First-principles data

amorphous InGaZnO4 of low density (5.24 g/cm³), Zn atom (bonded to 5 O at 2.01 to 2.13 Å), defect-free, quenched sample 4 | HSE06 on r2SCAN geometries (remark: such values missed their lab check; a learned potential made the glass) | quadrupole coupling C_Q of ⁶⁷Zn: 22.7 MHz
Ru monomer on Mo(110) with a quarter of the first-layer atoms replaced by Zn | RPBE (remark: the same calculation in r2SCAN+rVV10 missed its lab check on metal adatoms; the added element's arrangement is assumed) | adsorption energy from the free atom (negative if bound): -5.553 eV
amorphous oxide of In and Ga in the atomic ratio 1:5, O atom (bonded to 1 In and 2 Ga; 3.27 Å from the defect) at an O vacancy holding one H (charge -1; as H on metal; the missing O was bonded to 3 Ga; nearest metals Ga at 1.6 Å, In at 1.8 Å, Ga at 2.1 Å, Ga at 3.1 Å and Ga at 3.4 Å) | r2SCAN (remark: such values missed their lab check; a learned potential made the glass; metals trap two of the electrons, and in HSE06 such forms are almost never as stable as charge +1) | quadrupole coupling C_Q of ¹⁷O: 4.92 MHz | field-gradient asymmetry η: 0.70
fragmentation of the adsorbed aluminum amidinate Al(Me-amd)(CH<sub>3</sub>)<sub>2</sub> into adsorbed Al(Me-amd)(CH<sub>3</sub>) and adsorbed CH<sub>3</sub> on Al<sub>3</sub>Sc(111) terminated by a plane of aluminum and scandium atoms, Me-amd: N,N'-dimethylacetamidinate | harmonic transition-state theory on r2SCAN+rVV10//rev-vdW-DF2 (remark: the same calculation in rev-vdW-DF2 missed its lab check on barriers) | log10 of the forward rate constant in s⁻¹ (200 °C): 8.1 | log10 of the forward rate constant in s⁻¹ (300 °C): 9.1 | log10 of the forward rate constant in s⁻¹ (400 °C): 9.8 | log10 of the backward rate constant in s⁻¹ (300 °C, per site at unit coverages): 5.1 | log10 of the reaction probability per collision from the gas (300 °C): -0.5
beta-Si<sub>3</sub>N<sub>4</sub>, magnesium-for-silicon substitution next to a carbon-for-silicon substitution (Mg<sub>Si</sub>–C<sub>Si</sub>), q = 0 | r2SCAN | Bader charge of N (one atom 2.6 Å from the defect's centre): -1.59 e | Bader charge of N (one atom 2.8 Å from the defect's centre): -1.87 e | Bader charge of N (one atom 3.3 Å from the defect's centre): -2.28 e | Bader charge of N (one atom 3.5 Å from the defect's centre): -2.32 e | Bader charge of N (one atom 3.6 Å from the defect's centre): -2.32 e | Bader charge of Si (one atom 3.7 Å from the defect's centre): 3.08 e
gaseous B(CO)⁻, triplet, anion of: carbonylboron | B2GP-PLYP-D3(BJ)//ωB97X-D3(BJ) (remark: the singlet is spin-contaminated, so the true gap is probably about twice this) | electronic energy of the singlet relative to the triplet: 0.22 eV
a-SiO<sub>2</sub> with a surface OH coverage of 4.1 per nm², bis(ethylcyclopentadienyl)ruthenium adsorbed on a full inhibitor layer of 1,3-diisopropylimidazol-2-ylidene (bound by IiPr + H* → C9H17N2*; 0.7 per nm²), 1.45 nm² slab cell, gas phase at 10 Pa | transition-state theory on ωB97M-V//r2SCAN+rVV10 (remark: not checked against measurements; one patch of a glass that a learned potential made; the slab has a lower form; with estimated vibrations) | log10 of the equilibrium fractional coverage by the intact molecule, ignoring reactions (250 °C): -5.7
H<sub>2</sub>S adsorbed on amorphous Al<sub>2</sub>O<sub>3</sub> with 7.2 F per nm², non-dissociative adsorption, θ = 0.90 nm⁻² | r2SCAN+rVV10 (remark: not checked against measurements; one small patch, and a learned potential made the glass; the surface is metastable, as it has a lower form; a bond of the surface opens) | adsorption energy (negative if bound): -0.90 eV
O vacancy in an Ru(0001)-electrode stack of amorphous SiO<sub>2</sub> holding 1.1 more O per nm², in a-SiO<sub>2</sub>, 3.8 Å from the outermost atomic plane of the electrode at interface 1, coordinated by 2 Si, 10.5×10¹³ cm⁻² | r2SCAN (remark: one site in one model; not checked against measurements) | formation energy at the electrode's Fermi level (against O2 molecules): 5.67 eV | scavenging energy to move this site's O into the electrode (negative if favourable) (between the electrode's inner atoms): 6.62 eV | energy to move this site's O to the nearer interface (negative if favourable): 2.47 eV
amorphous form of Ga<sub>2</sub>O<sub>3</sub>, O atom (bonded to 3 Ga; 3.67 Å from the defect) at an O vacancy holding one H (charge +1; as H on metal; the missing O was bonded to 3 Ga; nearest metals Ga at 1.7 Å, Ga at 2.0 Å, Ga at 2.0 Å, Ga at 2.9 Å and Ga at 3.1 Å) | LAK on r2SCAN geometries (remark: such values missed their lab check; a learned potential made the glass; the sign means little, as η is near 1) | quadrupole coupling C_Q of ¹⁷O: -2.59 MHz
aqueous Al–Sb oxidation reaction between H<sub>2</sub>O<sub>2</sub> and the Al(OH)<sub>2</sub>(H<sub>2</sub>O)–SbH<sub>2</sub> molecular cluster model of AlSb, 1 M etchant, +3 explicit H2O, multi-step oxidation | r2SCAN-D4/SMD//B3LYP-D4 (remark: this method missed its lab check; the change with temperature is unreliable; the metal has fewer neighbors than in many solids, so may react far more easily than its film; the metal may hold too few waters; ωB97M-V's barriers on metals are below measured ones) | log10 of the Eyring rate per bond in s⁻¹ (80 °C, 1 mol/L of etchant): 9.2
TiO<sub>2</sub>:In,H (rutile, 1 In_Ti + 1 H_i in 8 f.u.), lowest-energy configuration found, relaxed to zero stress, space group P1, ideal rutile axes with a ≤ b, single domain at 0 K and constant strain | PBEsol (remark: the same calculation in r2SCAN+rVV10 missed its lab check; undoped rutile TiO2 comes out much too soft) | permittivity between fields of ±1 MV/cm (along a): 90.7 | polarization induced by 1 MV/cm (along a, in the stiffer sense): 7.11 μC/cm² | energy density stored at 1 MV/cm (along a, in the stiffer sense): 3.33 J/cm³ | polarization induced by 1 MV/cm (along a, in the softer sense): 8.78 μC/cm² | energy density stored at 1 MV/cm (along a, in the softer sense): 4.40 J/cm³
amorphous oxide with a metal composition of In:Ga:Zn = 1:1:2, O atom (bonded to 2 Ga and 1 Zn; to 1 Ga and 2 Zn without the defect; 3.24 Å from the defect) at an O vacancy (charge +2; the missing O was bonded to 2 In and 2 Zn; nearest metals Zn at 2.0 Å, In at 2.4 Å, In at 2.4 Å, Zn at 3.0 Å and Ga at 3.4 Å) | HSE06 on r2SCAN geometries (remark: such values missed their lab check; a learned potential made the glass; includes a lasting rearrangement of the glass) | quadrupole coupling C_Q of ¹⁷O: 4.68 MHz
HfO<sub>2</sub> (Pca2<sub>1</sub>), silicon-for-hafnium substitution next to a fluorine-for-oxygen substitution (Si<sub>Hf</sub>–F<sub>O</sub>), ground-state configuration in each charge state | HSE06 (remark: its two charges lie on unlike sites or axes; not checked against measurements) | transition level above the valence band top at a hydrostatic volume change of -1.5% (+1/-1): 5.062 eV | transition level above the valence band top at a hydrostatic volume change of +1.5% (+1/-1): 4.969 eV | transition level above the valence band top at -2% biaxial strain in the (001) plane (+1/-1): 5.055 eV | transition level above the valence band top at +2% biaxial strain in the (001) plane (+1/-1): 4.963 eV | transition level above the valence band top at -1% strain under uniaxial stress along [100] (+1/-1): 4.991 eV | transition level above the valence band top at +1% strain under uniaxial stress along [100] (+1/-1): 5.036 eV
H-terminated Si(111) with one H per top-layer Si atom, etch step (*Si)GeF3 + F(g) → *Si• + GeF4(g) (F• breaking the last Ge-Si back bond, from the Ge side), in-plane supercell area: 1.15 nm2 | HSE06-D3(BJ)//r2SCAN+rVV10 (remark: not checked against measurements) | reaction energy (from the separated reactants to the separated products): -1.97 eV
amorphous oxide with a metal composition of In:Ga:Zn = 5:1:6, Ga atom (neighbours O at 1.85, 1.94, 2.05 and 2.10 Å; H at 1.59 Å; nearest metal Zn at 3.14 Å; 1.59 Å from the defect) at interstitial H (charge -1; as H on metal; nearest metals Ga at 1.6 Å, Ga at 2.4 Å, Zn at 2.4 Å, Zn at 2.9 Å and In at 3.2 Å) | r2SCAN ΔSCF (remark: not checked against measurements; a learned potential made the glass; usually not the lowest form at this charge; without the cell's charged background, about 0.2 eV higher per unit of positive charge) | core-level Ga 2p binding-energy shift (relative to its element's mean in the defect-free film): -0.35 eV
Pt<sub>2</sub>Al (Pmma), relaxed using the r2SCAN functional, b the shortest axis and a the longest | PBEsol + Boltzmann transport with a constant mean free path (remark: the same calculation in r2SCAN missed its lab check; the mean Hall coefficient's sign depends on the scattering that is assumed) | ordinary weak-field Hall coefficient at 295 K (negative if electron-like) (field along a): -1.76 ×10⁻¹⁰ m³/C | ordinary weak-field Hall coefficient at 295 K (negative if electron-like) (field along b): -2.83 ×10⁻¹⁰ m³/C | ordinary weak-field Hall coefficient at 295 K (negative if electron-like) (field along c): 15.2 ×10⁻¹⁰ m³/C | ordinary weak-field Hall coefficient at 295 K (negative if electron-like) (averaged over directions): 3.53 ×10⁻¹⁰ m³/C
Al<sub>2</sub>O<sub>3</sub>/In<sub>0.5</sub>Ga<sub>0.5</sub>As(110), O atom (bonded to 3 Al at 1.75 to 1.80 Å; 5.2 Å into the amorphous Al2O3 from the interface) in a stack | PBEsol ΔSCF on HSE06 geometries (remark: atoms' shifts narrowly missed their lab check; one small model of the interface; the alloy is an ordered stand-in) | core-level O 1s binding-energy shift (relative to the mean line inside the amorphous Al2O3): -0.64 eV | initial-state part of the O 1s shift (relative to the mean line inside the amorphous Al2O3): -0.68 eV | final-state (screening) part of the O 1s shift (relative to the mean line inside the amorphous Al2O3): 0.04 eV
zinc-blende Si<sub>0.5</sub>Ge<sub>0.5</sub> (F-43m), zinc interstitial (Zn<sub>i</sub>), an ordered alloy, charge +2, atom: Ge with 4 Si at 2.40 to 2.47 Å and 1 Zn at 2.82 Å, 2.8 Å from the defect | r2SCAN ΔSCF (remark: such values missed their lab check; one k-point can split like atoms by about 0.3 eV; less sure, as charge may have moved towards the hole) | core-level Ge 2p binding-energy shift (relative to the perfect crystal): 0.70 eV | final-state (screening) part of the Ge 2p shift (relative to the perfect crystal): -0.05 eV
amorphous In-Ga-Zn oxide (In:Ga:Zn = 2:1:2), O atom (neighbours Zn at 1.95 Å (which has 4 O), In at 2.06 Å (5 O), In at 2.16 Å (5 O), In at 2.64 Å (6 O)), defect-free, quenched sample 4, 1 eV broadening, energy scale calibrated to ZnO's measured peak | LAK with a full core hole on r2SCAN geometries (remark: such values missed their lab check; a learned potential made the glass) | onset of the O K-edge absorption (where the cross-section reaches 0.25 Mb): 531.56 eV | centroid of the O K-edge absorption (over 528 to 548 eV): 537.97 eV | peak energy of the O K-edge absorption (1st of 3 peaks): 533.5 eV | peak energy of the O K-edge absorption (2nd of 3 peaks): 536.3 eV | peak energy of the O K-edge absorption (3rd of 3 peaks): 537.9 eV
amorphous oxide with a metal composition of In:Ga:Zn = 3:2:1, O atom (bonded to 4 In; 3.50 Å from the defect) at interstitial H (charge -1; as H on metal; nearest metals Ga at 1.8 Å, In at 2.0 Å, Zn at 2.4 Å, In at 2.5 Å and Ga at 2.8 Å) | r2SCAN (remark: such values missed their lab check; a learned potential made the glass; usually not the lowest form at this charge; includes a lasting rearrangement of the glass) | quadrupole coupling C_Q of ¹⁷O: 2.90 MHz | field-gradient asymmetry η: 0.83
AlN, As<sub>i</sub> diffusion, path: the lowest for long-range travel, charge -1 | r2SCAN (remark: a rival form or path lies close; not checked against measurements) | migration volume (positive if pressure raises the barrier): 0.9 Å³ | slope of the migration barrier with tensile biaxial strain in the (001) plane: -75 meV/% | slope of the migration barrier with tensile strain under uniaxial stress along [100] (minimum over orientations): -79 meV/% | slope of the migration barrier with tensile strain under uniaxial stress along [100] (maximum over orientations): 78 meV/%
the gas-phase dissociation AlF3(NHMe2) → AlF2(NHMe2) + F | CCSD(T)//ωB97X-D3(BJ) (remark: not checked against measurements) | bond dissociation energy at 0 K: 7.24 eV
Al(CH<sub>3</sub>)<sub>3</sub>* + RhCl(CO)<sub>2</sub>* → Al(CH<sub>3</sub>)<sub>3</sub>Cl* + Rh(CO)<sub>2</sub>* on Rh(111) | harmonic transition-state theory on rev-vdW-DF2 (remark: this method missed its lab check on barriers; only an estimate, as no saddle converged) | log10 of the forward rate constant in s⁻¹ (200 °C, per site at unit coverages): 1.6 | log10 of the forward rate constant in s⁻¹ (300 °C, per site at unit coverages): 3.7 | log10 of the forward rate constant in s⁻¹ (400 °C, per site at unit coverages): 4.8
MoCl<sub>5</sub>(AsH<sub>3</sub>)(g) dissociating to MoCl<sub>5</sub>(g) and AsH<sub>3</sub>(g) | ωB97M-V//ωB97X-D3(BJ) (remark: not checked against measurements) | bond dissociation energy at 0 K: 0.41 eV
S_Co at the Σ3 (112)[1-10] STGB in fluorite-structured CoSi<sub>2</sub>, Γ = 1/1.04 atoms/nm² | PBEsol (remark: not checked against measurements; the fracture surfaces are metastable) | Rice-Wang change in the work of separation per solute atom (negative if embrittling) (solute at its most stable site on either fracture surface): -2.98 eV
elementary reaction Ta(CH<sub>3</sub>O)<sub>2</sub>N* + H* → Ta(CH<sub>3</sub>O)N* + CH<sub>3</sub>OH* on ε-TaN(10-11) with N termination | RPBE//rev-vdW-DF2 (remark: the saddle is only one stage's, and another may be higher; DFT didn't follow the whole path) | activation barrier from the separately adsorbed reactants: 2.41 eV
isolated neutral Kr–Ag atom pair, lowest electronic state found, head-on collision, vs. center-of-mass energy | scalar-relativistic MP2 (remark: not checked against measurements) | distance of closest approach (at 3000 eV): 0.4707 Å
a free-standing (101) film of 6 cation layers cut from tetragonal (P42/nmc) HfO2, indexed on a 3.6 × 3.6 × 5.2 Å cell, bare, doped with 1 Al for Hf and 1 F for O per 45 Å² cell, dopants in the second cation layer | PBEsol on r2SCAN+rVV10 geometries (remark: not checked against measurements; the doped film is only metastable) | solution energy (taking up corundum and HF and giving off monoclinic HfO2 and H2O): -0.070 eV per Al | change on doping in the vacuum-level step (face near the dopants minus far face): -0.55 eV
gas-phase reaction CoCl2(AsH3) → CoCl2 + AsH3 | a collision-limit estimate on CCSD(T)//PBE0-D3(BJ) (remark: not checked against measurements) | log10 of an upper bound on the high-pressure rate constant in s⁻¹ (200 °C): 10.6 | log10 of an upper bound on the high-pressure rate constant in s⁻¹ (300 °C): 11.5 | log10 of an upper bound on the high-pressure rate constant in s⁻¹ (400 °C): 12.1
the gas-phase dissociative electron attachment e⁻ + HfFCl → HfCl + F⁻ | PBE0-D3(BJ)//ωB97X-D3(BJ) (remark: not checked against measurements) | thermochemical threshold energy at 0 K: 3.53 eV
amorphous In-Zn oxide (In:Zn = 1:3), defect-free, quenched sample 3 | LAK ΔSCF on r2SCAN geometries (remark: such values missed their lab check; a learned potential made the glass) | change in the mean binding-energy difference O 1s less In 3d (relative to crystalline In2O3): 0.00 eV | change in the mean binding-energy difference O 1s less Zn 2p (relative to crystalline ZnO): -0.49 eV